DFT results

crystal	space group	system	functional	remark	result
4H-carborundum	P63mc, No. 186	(B(Si) + Be(Si)) complex, ground-state structure at each charge state q	DD-r²SCAN	the pair may not be bound; not checked against measurements	lowest principal value of the elastic dipole (positive if it expands the crystal) (charge -2, Fermi level at the valence band top) -12.0 eV; middle principal value of the elastic dipole (positive if it expands the crystal) (charge -2, Fermi level at the valence band top) -10.0 eV; highest principal value of the elastic dipole (positive if it expands the crystal) (charge -2, Fermi level at the valence band top) -2.6 eV
diamond cubic elemental silicon	Fd-3m, No. 227	(Au(Si) + Te(Si)) complex, ground-state structure at each charge state q	DD-r²SCAN	the spin is unsure	lowest principal value of the elastic dipole (positive if it expands the crystal) (charge +1, Fermi level at the valence band top) -0.5 eV; middle principal value of the elastic dipole (positive if it expands the crystal) (charge +1, Fermi level at the valence band top) 14.3 eV; highest principal value of the elastic dipole (positive if it expands the crystal) (charge +1, Fermi level at the valence band top) 15.8 eV
α-aluminium oxide	-	(Ca(Al) + V(O)) complex, ground-state structure at each charge state q	DFT-r2SCAN	not checked against measurements	lowest principal value of the elastic dipole (positive if it expands the crystal) (charge -1, Fermi level at the valence band top) 4.9 eV; middle principal value of the elastic dipole (positive if it expands the crystal) (charge -1, Fermi level at the valence band top) 20.3 eV; highest principal value of the elastic dipole (positive if it expands the crystal) (charge -1, Fermi level at the valence band top) 21.2 eV
monoclinic HfO2	P21/c	F on O's site next to Zr on Hf's site, in its lowest form at each charge	DD-r²SCAN	not checked against measurements	lowest principal value of the elastic dipole (positive if it expands the crystal) (charge +1, Fermi level at the valence band top) -2.6 eV; middle principal value of the elastic dipole (positive if it expands the crystal) (charge +1, Fermi level at the valence band top) 1.7 eV; highest principal value of the elastic dipole (positive if it expands the crystal) (charge +1, Fermi level at the valence band top) 3.9 eV
hexagonal gallium(III) nitride	-	(S(N) + N(i)) complex, ground-state structure at each charge state q	DD-r²SCAN	the pair may not be bound; not checked against measurements	lowest principal value of the elastic dipole (positive if it expands the crystal) (charge +1, Fermi level at the valence band top) 21.1 eV; middle principal value of the elastic dipole (positive if it expands the crystal) (charge +1, Fermi level at the valence band top) 24.6 eV; highest principal value of the elastic dipole (positive if it expands the crystal) (charge +1, Fermi level at the valence band top) 34.7 eV
w-aluminium nitride	-	(Ge(Al) + Zr(Al)) complex, ground-state structure at each charge state q	DD-r²SCAN	the pair may not be bound; not checked against measurements	lowest principal value of the elastic dipole (positive if it expands the crystal) (charge +2, Fermi level at the valence band top) 7.3 eV; middle principal value of the elastic dipole (positive if it expands the crystal) (charge +2, Fermi level at the valence band top) 9.1 eV; highest principal value of the elastic dipole (positive if it expands the crystal) (charge +2, Fermi level at the valence band top) 20.5 eV
hafnium zirconate (HfZrO4)	Pc, No. 7	(Al(Hf) + Ti(Hf)) complex, alloy with ordered site occupancies, energetically preferred defect structure taken separately for each charge	DFT-HSE06	the supercell may bias an open shell's anisotropy; not checked against measurements	lowest principal value of the elastic dipole (positive if it expands the crystal) (charge -2, Fermi level at the valence band top) -6.4 eV; middle principal value of the elastic dipole (positive if it expands the crystal) (charge -2, Fermi level at the valence band top) -0.4 eV; highest principal value of the elastic dipole (positive if it expands the crystal) (charge -2, Fermi level at the valence band top) 5.7 eV
zinc-blende ZnS	F-43m	Ag on Zn's site next to Al on Zn's site, in its lowest form at each charge	DD-r²SCAN	not checked against measurements	lowest principal value of the elastic dipole (positive if it expands the crystal) (charge +1, Fermi level at the valence band top) 1.2 eV; middle principal value of the elastic dipole (positive if it expands the crystal) (charge +1, Fermi level at the valence band top) 5.7 eV; highest principal value of the elastic dipole (positive if it expands the crystal) (charge +1, Fermi level at the valence band top) 6.1 eV